formula	space group	case	functional	remark	theoretical band gap [eV]
Sc4AsTe4	C2/m	(010) surface, 8.0 Å film	PBEsol	-	0.00
MgAgInSe3	Cm	-	r2SCAN	-	0.65
monoclinic Ba4Sr2N3H3	C2/m	-	r2SCAN	-	2.06
monoclinic Ba2GaSnAs (barium gallium tin arsenide)	P21/m	-	r2SCAN	doubtful: the gap is so narrow that the bands may be crossed or inverted	0.07
trigonal BaGaSnH (barium gallium tin hydride)	P3m1	(11-20)-oriented surface, film thickness 11.3 Å	HISS+SOC	-	0.78
tetragonal LaRh2P2 (lanthanum rhodium phosphide)	I4/mmm	(100)-oriented surface, film thickness 8.3 Å	HSE06	-	0.00
orthorhombic Rb2AgVSe4 (rubidium silver vanadium selenide)	Fddd	-	HISS	-	2.22
monoclinic WTiO4 (tungsten titanium oxide)	P21	(001)-oriented surface, film thickness 5.1 Å	r2SCAN	-	0.59